Simulation summary

Q: What does DFT-r2SCAN give for an O atom (bonded to 1 In and 2 Ga; 3.11 Å from the defect) at an O vacancy holding two H (charge +2; as one H on metal and a hydroxyl; the missing O was bonded to 1 In and 2 Ga; nearest metals Ga at 1.8 Å, In at 2.1 Å, Ga at 2.2 Å, In at 3.3 Å and Ga at 3.6 Å) in amorphous In-Ga oxide (In:Ga = 1:2) (remark: not checked against measurements; a learned potential made the glass; the structure isn't a minimum in HSE06; without the cell's charged background, about 0.2 eV higher per unit of positive charge; with the core hole its sign may differ)?
A: The O 1s BE shift (initial state only) vs. mean O BE of the defect-free film is 0.19 eV and the O 1s binding energy shift without final-state effects, relative to the same atom in the absence of the defect is -0.01 eV.